Calculations on Zr4Ag (I4/mmm) with r2SCAN yield an electronic density of states near the Fermi level (within about 0.2 eV) of 0.808 states/eV per atom.

Calculations on AgNi3PdSn (R3m) with r2SCAN yield a volume per atom of 14 Å3/atom.

Calculations on the neutral helium interstitial in CsCr5S8 (C2/m) (supercell size: 28 atoms) with SOGGA (remark: not the ground state) yield a total magnetization of the cell of 30 μ_B and a maximum atom-resolved spin moment of 2.935 μ_B.

Calculations on V3Ag2 (I4/mmm) with r2SCAN yield a ΔEf of 0.2 eV per atom.

Calculations on a neutral O vacancy (site 6 of 6) in CdZn5O6 (Cm) (24-atom cell, from the pure elements) with HSE06 (remark: doubtful: it includes the strain energy of another functional's geometry) yield an E_form of 4.2 eV.

Calculations on Au3InBi2 (Cmcm) with GAM (remark: doubtful: it includes the strain energy of another functional's geometry) yield a ΔEf of 0.1 eV per atom.

With r2SCAN, we obtain for ZrNbRh6 (P63/mmc) an electronic density of states near the Fermi level (within about 0.4 eV) of 0.781 states/eV per atom.

With PBEsol, we obtain for a (101)-oriented surface of Sc3PtNi2 (P4/mmm) (12.0-Å-thick slab) a work function φ of 3.6 eV.

With r2SCAN, we obtain for a neutral Rh vacancy (6-fold site) in Lu4Rh7Ge6 (Im-3m) (34-atom cell) an electronic density of states near the Fermi level (within about 0.4 eV) of 0.461 states/eV per atom.

Calculations on L12 Ni3Fe with r2SCAN yield an electronic density of states near the Fermi level (within about 0.4 eV) of 0.619 states/eV per atom, a spin polarisation in the vicinity of the Fermi level of -58.75 % and a maximum atom-resolved spin moment of 3.136 μ_B. In experiments on Ni3Fe (Pm-3m), the ordered moment is 2.99 μB (Cu3Au type, for Fe, ordered state).

With PBEsol, we obtain for a (110)-oriented surface of Ti2V2GaS8 (Imm2) (14.5-Å-thick slab) an electronic density of states near the Fermi level (within about 0.2 eV) of 0.409 states/eV per atom, a spin polarisation in the vicinity of the Fermi level of -1.81 % and a maximum atom-resolved spin moment of 1.238 μ_B.

Calculations on a neutral Y vacancy (14-fold site) in Y8Ru (P-62m) (27-atom cell, Y-rich) with vdW-DF-cx (remark: doubtful: it includes the strain energy of another functional's geometry) yield an E_form of 3.1 eV.